DFT results

Calculations on C4H4Cl2HgN2O [P2_1/c, No. 14] (at 3 GPa) with r2SCAN+rVV10 (remark: doubtful) yield a direction-averaged hole mass mh (harmonic mean) of 7.095 mₑ. With BEEF-vdW, we obtain for In2AlGaSe6 [P1] (+2.25% uniaxial strain along [001]) (remark: doubtful) a direction-averaged hole mass mh (harmonic mean) of 0.449 mₑ. Calculations on magnesium metagermanate [P4mm, No. 99] with r2SCAN+rVV10 (remark: doubtful) yield a direction-averaged hole mass mh (harmonic mean) of 1.157 mₑ. Calculations on orthorhombic barium disilicide (+3.6% biaxial strain in the (100) plane) with PBEsol yield a direction-averaged hole mass mh (harmonic mean) of 0.502 mₑ, a strain energy of 14.62 meV per atom and a mean in-plane normal stress in the tension-positive convention of 2.232 GPa. Calculations on MnBaSb2O8 [C2/m, No. 12] with PBEsol (remark: doubtful) yield a direction-averaged hole mass mh (harmonic mean) of 2.297 mₑ. With PBEsol, we obtain for KBa2O6I [R-3] (+1.6% uniaxial strain along [11-20]) (remark: doubtful: the cells may differ in a second way, such as a distortion that only some of them made, so their differences needn't come from the stated change) a direction-averaged hole mass mh (harmonic mean) of 2.008 mₑ, a strain energy of 0.262 meV per atom and an applied uniaxial stress (σ > 0 for tension) of 0.837 GPa. With SCAN+rVV10, we obtain for MgPb4SeTe4 [I4/mmm, No. 139] a direction-averaged hole mass mh (harmonic mean) of 0.125 mₑ. With TASK, we obtain for ordered Al0.5Ga0.5PTe2Se2 [P1, No. 1] (+1% uniaxial strain along [100]) (remark: doubtful) a direction-averaged hole mass mh (harmonic mean) of 0.793 mₑ. With GLLB-SC, we obtain for Mo2HfS8 [P-3m1, No. 164] a direction-averaged hole mass mh (harmonic mean) of 0.756 mₑ. Calculations on carbon dioxide [Pbcn, No. 60] (at 4.5 GPa) with LDA yield a direction-averaged hole mass mh (harmonic mean) of 1.966 mₑ. Calculations on C18H8Se4 [P2_1/c, No. 14] (on the lattice of C18H8S4) with r2SCAN+D3(BJ) yield a direction-averaged hole mass mh (harmonic mean) of 0.968 mₑ. Calculations on Ag2CaSe2 [P-3m1, No. 164] with r2SCAN yield a direction-averaged hole mass mh (harmonic mean) of 0.631 mₑ. Calculations on ordered Cd0.4Zn0.6Se [I-4m2, No. 119] (+2.4% biaxial strain in the (001) plane) with r2SCAN yield a direction-averaged hole mass mh (harmonic mean) of 0.319 mₑ, a strain energy of 5.361 meV per atom and a mean in-plane normal stress in the tension-positive convention of 1.397 GPa. With r2SCAN, we obtain for HfPbSiO5 [C2/c, No. 15] (+0.75% biaxial strain in the (100) plane) a direction-averaged hole mass mh (harmonic mean) of 1.332 mₑ, a strain energy of 1.300 meV per atom and a mean in-plane normal stress in the tension-positive convention of 2.339 GPa. With r2SCAN+D3(BJ)-ATM, we obtain for C4H6N6O3 [C2/c, No. 15] (at 3 GPa) a direction-averaged hole mass mh (harmonic mean) of 3.330 mₑ. Calculations on NiLiO6I [P312, No. 149] with TASK (remark: doubtful) yield a direction-averaged hole mass mh (harmonic mean) of 3.033 mₑ. With LDA, we obtain for C4H5BrClN3 [P-1] (remark: doubtful) a direction-averaged hole mass mh (harmonic mean) of 1.608 mₑ. With PBEsol, we obtain for Fe2BaAs4O14 [C2/c, No. 15] (remark: not the ground state; doubtful) a direction-averaged hole mass mh (harmonic mean) of 3.902 mₑ. Calculations on Si2CN4 [Aea2] (-4.5% biaxial strain in the (010) plane) with PBEsol (remark: doubtful) yield a direction-averaged hole mass mh (harmonic mean) of 1.793 mₑ. With r2SCAN, we obtain for Bi2Sr5OTe [P4/mmm, No. 123] a direction-averaged hole mass mh (harmonic mean) of 0.220 mₑ. With BEEF-vdW, we obtain for Rb2SiSb2 [Ibam, No. 72] a direction-averaged hole mass mh (harmonic mean) of 0.733 mₑ. Calculations on Cs2CaMn2Te4 [C2/m] (+0.8% biaxial strain in the (010) plane) with r2SCAN (remark: doubtful) yield a direction-averaged hole mass mh (harmonic mean) of 0.622 mₑ. With r2SCAN, we obtain for Ba10N4SeS3 [P1] a direction-averaged hole mass mh (harmonic mean) of 2.938 mₑ, a GH of 13.32 GPa, a Hill-averaged Young's modulus of 35.11 GPa, a VRH Poisson's ratio of 0.317 and an isotropic aggregate VP of 3.233 km/s. Calculations on HgCd5S4Se2 [P3m1, No. 156] with r2SCAN yield a direction-averaged hole mass mh (harmonic mean) of 0.299 mₑ. With LDA, we obtain for CsBiF4 [C2] (remark: doubtful) a direction-averaged hole mass mh (harmonic mean) of 1.721 mₑ. With r2SCAN, we obtain for alpha-quartz germanium dioxide (+1.5% uniaxial strain along [1-100], other dimensions held) (remark: doubtful) a direction-averaged hole mass mh (harmonic mean) of 5.079 mₑ. With r2SCAN+D3(BJ), we obtain for GaSeS [P-1, No. 2] (remark: doubtful) a direction-averaged hole mass mh (harmonic mean) of 1.060 mₑ. With r2SCAN, we obtain for ordered Mg0.4Cd0.4Zn0.2S [Imm2, No. 44] a direction-averaged hole mass mh (harmonic mean) of 0.595 mₑ and a median energy of optical transitions of 6.878 eV. Calculations on C2N2O6S2 [C2/c] (at 6 GPa) with r2SCAN+D3(BJ) (remark: doubtful) yield a direction-averaged hole mass mh (harmonic mean) of 4.534 mₑ. Calculations on thallium(I) oxide [R-3m, No. 166] (-0.75% uniaxial strain along [11-20]) with LDA (remark: doubtful: the gap is so narrow that the bands may be inverted) yield a direction-averaged hole mass mh (harmonic mean) of 0.304 mₑ. With LDA, we obtain for cubic CaSiO3 perovskite [Pm-3m] (at 3 GPa) a direction-averaged hole mass mh (harmonic mean) of 0.852 mₑ. Calculations on ordered LiMg0.5Cd0.5Sb [P-4m2, No. 115] (on the lattice of Li2MgCdBi2) with r2SCAN yield a direction-averaged hole mass mh (harmonic mean) of 0.201 mₑ, a GH of 24.74 GPa, a Hill-averaged Young's modulus of 58.17 GPa, an elastic constant C11 of 64.77 GPa and an elastic constant C12 of 9.46 GPa.